First-principles data

trigonal HfNb₃Mo₂N₆ in P3m1, #156, O on the N site (site 5 of 6), 4.17% O doping by r²SCAN -> mean density of states in a window of roughly ±0.4 eV centred on EF 0.411 states/eV per atom
tetragonal Sc₃HfPt₁₂ in P4/mmm, #123, neutral Pt-on-Sc antisite (site 2 of 2), 32-atom supercell by rMS-RPBEl -> mean density of states in a window of roughly ±0.4 eV centred on EF 0.690 states/eV per atom
tetragonal Y₃VPd₁₂ in P4/mmm, #123, neutral interstitial B atom, 32-atom supercell, elemental reference states by PET-OMat-S (machine-learned potential) -> defect formation enthalpy ΔHf -0.98 eV
orthorhombic Fe₅Si₃ in Cmmm, #65 by PBEsol+DMFT -> largest long-lived d-shell local moment in the paramagnetic state 2.277 μ_B, maximum equal-time d-shell moment 2.552 μ_B